Calculations on an O atom (neighbours Zn at 2.00 Å (which has 4 O), Zn at 2.02 Å (4 O), Zn at 2.08 Å (4 O), In at 2.15 Å (5 O); 2.62 Å from the defect) at interstitial H (charge -1; as H on metal; nearest metals Zn at 1.8 Å, In at 1.9 Å, Zn at 2.7 Å, Ga at 2.7 Å and In at 2.8 Å) in low-density amorphous structure of InGaZnO$_{4}$ at 5.24 grams per cubic centimetre with r2SCAN (remark: such values missed their lab check; a learned potential made the glass; usually not the lowest form at this charge; includes a lasting rearrangement of the glass) yield a nuclear quadrupole coupling constant C_Q of ¹⁷O of -1.31 MHz and an asymmetry η$_{Q}$ of the quadrupole coupling tensor of 0.57.